Within rev-vdW-DF2, SiH2I adsorbed on Co/Si-terminated CoSi(100) precovered with 3.4 CO per nm² (1.17 nm² cell) is found to have an intra-adsorbate Si–I bond length of 2.72 Å.